Simulation summary

Within SCAN, GaAl3PAs3 (Cm) (+1.6% uniaxial strain along [010], other dimensions held) (remark: doubtful) is found to have a me* of 0.13 m_0.
Within GFN1-xTB (tight binding), WMoS4 (R3m) (remark: doubtful: it relaxed to a cell whose proportions differ from the given one's by over 8%) is found to have a me* of 0.86 m_0.
tetragonal ordered Hf₀.₇₅Zr₀.₂₅Se₂ (No. 111) was studied in DFT (r2SCAN), where its me* equals 0.50 m_0.
monoclinic Ta₃VO₁₀ (No. 6) was studied in PBE+U (remark: doubtful), where its me* equals 1.56 m_0.